{"compound": "ZrSnTe4", "space_group": "Imma", "method": "PBEsol", "density of states N(E) averaged over approximately E_F ± 0.4 eV [states/eV per atom]": 0.523, "Voigt–Reuss–Hill shear modulus [GPa]": 9.87, "isotropic Young's modulus in the Voigt–Reuss–Hill (VRH) scheme [GPa]": 26.50, "ν_VRH": 0.343, "longitudinal wave velocity of the polycrystalline aggregate [km s⁻¹]": 2.540, "v_t (polycrystal) [km s⁻¹]": 1.241}
{"compound": "SnAg2MgSe4", "space_group": "#5", "method": "PBE0", "optical transition energy (median) [eV]": 6.312}
{"compound": "NiCo8", "space_group": "#139", "system": "neutral carbon interstitial (C_i), 27-atom cell", "method": "SCAN+rVV10", "density of states N(E) averaged over approximately E_F ± 0.4 eV [states/eV per atom]": 0.834, "spin polarisation near the Fermi level [%]": -64.83, "total spin moment per cell [Bohr magnetons]": 43.33, "maximum atom-resolved spin moment [Bohr magnetons]": 1.906}
{"compound": "Bi3Ti2Cu", "space_group": "#115", "system": "neutral copper on the bismuth site (Cu_Bi) (8-fold site), 24-atom cell, from the pure elements", "method": "PBEsol", "ΔE_f [eV]": 1.54}
{"compound": "ordered ScTi3As0.5P1.5", "space_group": "#38", "method": "PET-OMAD-S (machine-learned potential)", "bulk modulus [GPa]": 129}
{"compound": "ordered Mg0.125Zn0.875S0.875Te0.125", "space_group": "#1", "system": "neutral magnesium on the zinc site (Mg_Zn) (site 2 of 7), 32-atom cell", "method": "HSE06", "average outward displacement of the defect's nearest neighbors [Å]": 0.067, "largest displacement magnitude among host-lattice atoms [Å]": 0.102}
{"compound": "Si2AsNO", "space_group": "#4", "method": "r2SCAN", "formation enthalpy [eV per atom]": -1.15}
{"compound": "In2BaTe4", "space_group": "#97", "method": "HISS", "theoretical min. direct gap [eV]": 2.227}
{"compound": "AlGa4Zn3Ca2", "space_group": "#115", "system": "neutral zinc on the gallium site (Zn_Ga) (site 2 of 3), 40-atom cell", "method": "HSE06", "density of states N(E) averaged over approximately E_F ± 0.4 eV [states/eV per atom]": 0.239}
{"compound": "CuY8As3Te4", "space_group": "#166", "system": "phosphorus-on-tellurium substitution (P_Te) (site 1 of 2), 1 in 8", "method": "PET-OMAD-S+D3(BJ) (machine-learned potential)", "energy of substitution [eV]": -0.15}
{"compound": "RbLaTl2Br6", "space_group": "R3", "system": "Se substituting for Br (2-fold site), 8.33% Se", "method": "CAM-B3LYP", "theoretical E_LUMO − E_HOMO [eV]": 4.304, "total spin moment per cell [Bohr magnetons]": 1, "maximum atom-resolved spin moment [Bohr magnetons]": 0.763}
{"compound": "Ag2BaO2", "space_group": "#141", "method": "r2SCAN+rVV10", "remark": "doubtful: it includes the strain energy of another functional's geometry", "formation enthalpy [eV per atom]": -1.34}
{"compound": "huntite-type Al3EuB4O12", "system": "sulfur-on-oxygen substitution (S_O) (site 2 of 3), 1 in 24", "method": "PBEsol", "energy of substitution [eV]": 4.99}
{"compound": "VZrN2", "space_group": "#141", "system": "iron-on-vanadium substitution (Fe_V), 1 in 8", "method": "PBEsol", "remark": "not the ground state", "density of states N(E) averaged over approximately E_F ± 0.4 eV [states/eV per atom]": 0.650, "spin polarisation near the Fermi level [%]": 27.11, "total spin moment per cell [Bohr magnetons]": 10.53, "maximum atom-resolved spin moment [Bohr magnetons]": 2.991}
{"compound": "D022 TaNi3", "space_group": "I4/mmm", "system": "(100) surface, 5.4 Å film", "method": "vdW-DF2", "work function Φ [eV]": 4.84}
{"compound": "Al3GaIn2P6", "space_group": "#6", "system": "neutral indium interstitial (In_i), 24-atom cell, from the pure elements", "method": "r2SCAN", "ΔE_f [eV]": 4.17}
{"compound": "Ca6PdBi2", "space_group": "P-62m", "system": "(10-10) surface, 21.7 Å film", "method": "LDA", "work function Φ [eV]": 3.04}
{"compound": "GdNaSe2", "space_group": "#166", "system": "sulfur-on-selenium substitution (S_Se), 25% S", "method": "HSE06", "theoretical largest eigenvalue gap in the neighborhood of the Fermi level [eV]": 2.321, "theoretical E_LUMO − E_HOMO [eV]": 2.321, "total spin moment per cell [Bohr magnetons]": 14, "maximum atom-resolved spin moment [Bohr magnetons]": 7.029}
{"compound": "ScSeCl", "system": "neutral selenium vacancy (V_Se) in a sheet, 36-atom cell", "method": "HSE06", "theoretical largest eigenvalue gap in the neighborhood of the Fermi level [eV]": 2.146, "theoretical E_LUMO − E_HOMO [eV]": 0.306, "maximum atom-resolved spin moment [Bohr magnetons]": 0.000}
{"compound": "SnIn", "space_group": "#187", "system": "(11-20) face, 14.6 Å film", "method": "LDA", "remark": "doubtful: it includes the strain energy of another functional's geometry", "γ_surf [J m⁻²]": 0.62}
{"compound": "TiSTe", "space_group": "P2/m", "system": "I substituting for Te, 1 in 8", "method": "HSE06+D3(BJ)", "density of states N(E) averaged over approximately E_F ± 0.4 eV [states/eV per atom]": 0.285}
{"compound": "ordered CsRb2Au3Sb1.5As0.5", "space_group": "#6", "method": "N12", "remark": "doubtful", "electron band mass [m₀]": 0.31}
{"compound": "cubic Laves phase Ir2Yb", "system": "lutetium-on-ytterbium substitution (Lu_Yb), 1 in 8", "method": "PBEsol", "energy of substitution [eV]": -0.68}
{"compound": "Al3MoTi4", "space_group": "#8", "system": "neutral titanium on the aluminum site (Ti_Al) (next to 3 Al, 2 Mo and 7 Ti), 32-atom cell, from the pure elements", "method": "PBEsol", "ΔE_f [eV]": 0.70}
{"compound": "ordered Zr0.5Ti0.5O2", "space_group": "#109", "system": "neutral zirconium vacancy (V_Zr), 36-atom cell", "method": "r2SCAN", "average outward displacement of the defect's nearest neighbors [Å]": 0.133, "largest displacement magnitude among host-lattice atoms [Å]": 0.196}
{"compound": "CoTiSi4", "space_group": "#166", "system": "(11-20) face, 3.6 Å film", "method": "optB86b-vdW", "density of states N(E) averaged over approximately E_F ± 0.2 eV [states/eV per atom]": 0.540}
{"compound": "Ti3Pt2NiGe3", "space_group": "P3m1", "system": "(11-20) surface, 6.2 Å film", "method": "PBEsol", "work function Φ [eV]": 4.34}
{"compound": "ZrTeSe4", "space_group": "P2/m", "method": "HSE06+D3", "lattice parameter a [Å]": 6.261, "unit-cell edge length b [Å]": 3.842, "length of lattice vector c [Å]": 6.777, "density [g/cc]": 5.447, "average nearest-neighbor distance ⟨d_NN⟩ [Å]": 2.705, "β (conventional cell) [°]": 90.53}
{"compound": "InLa4Ge", "space_group": "#11", "system": "neutral lanthanum vacancy (V_La) (next to 2 Ge and 1 In), 24-atom cell", "method": "PBEsol", "density of states N(E) averaged over approximately E_F ± 0.4 eV [states/eV per atom]": 1.086}
{"compound": "PdFeCl4", "space_group": "I-4", "system": "Al substituting for Fe, 1 in 4", "method": "r2SCAN", "change in average atomic volume [%]": 2.334}
{"compound": "PdIr8", "space_group": "#139", "method": "PET-MAD-S 1.6 (machine-learned potential)", "elastic stiffness coefficient c44 [GPa]": 192.3, "ν_VRH": 0.245, "longitudinal wave velocity of the polycrystalline aggregate [km s⁻¹]": 4.803, "v_t (polycrystal) [km s⁻¹]": 2.792, "θ_D from the mean sound velocity [K]": 379.7}
{"compound": "AlFe3V2", "space_group": "#123", "system": "(110) face, 8.0 Å film", "method": "r2SCAN", "remark": "doubtful", "work function Φ [eV]": 4.67}